Within HSE06+D3, inverse spinel MgIn2S4 [Imma] is found to have a computed E_gap of 2.22 eV.